compound  symmetry  method  calculated density [g/cm3]  average distance from each atom to its closest neighbor [Å]  unit cell dimension a [Å]  unit cell dimension b [Å]  unit-cell edge length c [Å]  β (conventional cell) [deg]
Li4Sb3Br3  Cm  DFT-PBEsol  3.785  2.611  6.651  6.952  12.30  102.4